r2SCAN+rVV10 gives Tl$_{2}$ZnSe$_{4}$ (No. 82) a distance to the next valence band of 0.00 eV. r2SCAN+rVV10 predicts that La8P4S3 (C2/m) has a nearest neighbours (La–P) of 2.92 Å and a nearest neighbours (La–S) of 2.97 Å. r2SCAN predicts that BiF4 (I41/amd) has a nearest neighbours (Bi–F) of 2.18 Å. r2SCAN predicts that Ca2AgZn4Al3 (P-4m2) has a resistivity times mean free path along worst axis of 14.0 ×10⁻¹⁶ Ω m².